Simulation summary

[transition-state theory on rev-vdW-DF2//r²SCAN+rVV10] amorphous SiO2 with 4.1 OH per nm², tris(tert-butoxy)(hydroxy)silane adsorbed, 1.45 nm² cell, gas at 10 Pa (remark: not checked against measurements; one patch of a glass that a learned potential made; the slab has a lower form): log10 of the fractional coverage of physisorbed or chemisorbed intact molecules in equilibrium with the gas at 250 °C, not counting reactions = -2.6